Calculated properties

low-density a-InGaZnO4 model with ρ = 4.75 g·cm⁻³, O atom (bonded to 1 In, 1 Ga and 1 Zn; 2.72 Å from the defect) at an O vacancy (charge 0; the missing O was bonded to 2 In, 1 Ga and 1 Zn; nearest metals Zn at 1.8 Å, Ga at 1.9 Å, In at 2.6 Å, In at 2.6 Å and Ga at 3.3 Å)
functional: HSE06 on r²SCAN geometries
remark: such values missed their lab check; a learned potential made the glass; the sign means little, as η is near 1
¹⁷O NMR quadrupolar coupling parameter C_Q: 4.24 MHz

Mg/Si co-substituted wurtzite Al0.75Sc0.25N with cation-site fractions of 8.33% Mg and 8.33% Si, σ = 0, monodomain, single SQS configuration, Al28Sc12Si4Mg4N48
functional: DFT-r2SCAN
remark: not checked against measurements
stiffness tensor element c11: 317 GPa
stiffness tensor element c12: 142 GPa
stiffness tensor element c13: 122 GPa
stiffness tensor element c33: 240 GPa
stiffness tensor element c44: 103 GPa

W (110), bare, reaction SiH(NMe2)3 → Si(NMe2)3* + H* (SiH(NMe2)3 = tris(dimethylamino)silane) at a full inhibitor layer of aniline (bound by aniline → C6H6N* + ½ H2; 2.0 per nm²), lateral cell area 1.48 nm², under 10 Pa of gas
functional: transition-state theory on optB88-vdW//r²SCAN+rVV10
remark: not checked against measurements; its electronic state is in doubt; with estimated vibrations
Arrhenius activation energy of the surface reaction starting from the adsorbed state at 250 °C: 0.70 eV
log10(k/s⁻¹) from the adsorbed state at 250 °C: 3.6

Mo(NH3)(CO)6/β-Mo2N(001) (mixed Mo/N termination)
functional: r²SCAN+rVV10//rev-vdW-DF2
remark: the same calculation in rev-vdW-DF2 missed its lab check
reaction energy of formation from solid molybdenum and the gases CH4, H2O, NH3 and H2: 9.71 eV

Ge, substitutional Ir impurity (Ir(Ge)), overall spin moment 0 μB when the defect charge is +1, 1 μB when it is 0
functional: r²SCAN + one-dimensional multiphonon theory with HSE06 coupling
remark: other routes probably dominate; such values missed their lab check badly, and real capture can be far faster
direct nonradiative multiphonon hole capture cross section at T = 300 K, initial charge state 0: 2.5e-16 cm²

isolated neutral Ca–Pd atom pair, lowest-energy state found, zero impact parameter, as a function of c.m. collision energy
functional: scalar-relativistic r²SCAN
remark: not checked against measurements
turning-point distance for a collision energy of 1000 eV: 0.586 Å
turning-point distance for a collision energy of 3000 eV: 0.4004 Å

a free-standing (011) film of 8 cation layers cut from polar orthorhombic (Pca21) ZrO2, polar axis c, with 3 × (O replaced by NH) on each face per 38 Å² cell
functional: r²SCAN+rVV10
remark: not checked against measurements
energy of the parent bulk crystal relative to the bulk monoclinic (P21/c) phase: 34.8 meV per cation

amorphous Al2O3 with 7.2 OH/nm², HfCl4 adsorbed on a full inhibitor layer of acetic acid (bound by AcOH + OH* → C2H3O2* + H2O; 5.4 per nm²), surface cell area 1.11 nm²
functional: transition-state theory on ωB97M-V//r²SCAN+rVV10
remark: not checked against measurements; one patch of a glass that a learned potential made; the reference layer relaxed to a lower form; the slab has a lower form; with estimated vibrations
Arrhenius desorption activation energy of the intact molecule at 250 °C: 1.96 eV
decadic logarithm of the molecular desorption rate constant in s⁻¹ at 150 °C: -4.6
decadic logarithm of the molecular desorption rate constant in s⁻¹ at 250 °C: -0.1
decadic logarithm of the molecular desorption rate constant in s⁻¹ at 350 °C: 2.9

non-crystalline Ga-Zn oxide of metal composition Ga:Zn = 1:2, H atom (neighbours Ga at 1.63 Å (which has 4 O), Zn at 1.80 Å (5 O); nearest O at 2.31 and 2.44 Å) at interstitial H (charge -1; as H on metal; nearest metals Ga at 1.6 Å, Zn at 1.8 Å, Zn at 2.8 Å, Ga at 2.9 Å and Ga at 2.9 Å)
functional: LAK on r²SCAN geometries
remark: such values missed their lab check, which had only other elements; a learned potential made the glass; usually not the lowest form at this charge
NQCC C_Q for ²H: 0.061 MHz
quadrupole asymmetry parameter η: 0.50

uncovered Ir(111) surface, etch step SF6(g) → 3 F (each on 1 Ir) + SF3 (near the surface, with no covalent bond to it), where the SF3 is held as a cation (SF6 breaking its S-F bond), 1.02 nm² supercell
functional: RPBE//r²SCAN+rVV10
remark: not checked against measurements
binding energy of the reactant on the surface before reaction (negative if bound): 0.19 eV
product energy with respect to the separated reactants: -0.61 eV

Mo (110), bare, reaction Si(OH)(OtBu)3 → Si(OH)(OtBu)2* + OtBu* (Si(OH)(OtBu)3 = tris(tert-butoxy)(hydroxy)silane), surface cell area 1.12 nm²
functional: optB88-vdW//r²SCAN+rVV10
remark: r2SCAN+rVV10 missed its lab check on barriers; crowded by its periodic images
ΔETS (vs. separated reactants): -1.51 eV

amorphous In-Ga-Zn oxide (In:Ga:Zn = 4:1:1), O atom (bonded to 2 In and 2 Ga at 1.87 to 2.22 Å), defect-free, quenched sample 4
functional: LAK on r²SCAN geometries
remark: such values missed their lab check; a learned potential made the glass
¹⁷O NMR quadrupolar coupling parameter C_Q: 2.89 MHz